Task: estimate the PBE result for Pt3Ru5 (space group Pmm2, #25).
Answer: enthalpy of formation 0.05 eV/atom

Task: estimate the PBE result for Al2GaIn2N5 (space group C2, #5).
Answer: enthalpy of formation -0.70 eV/atom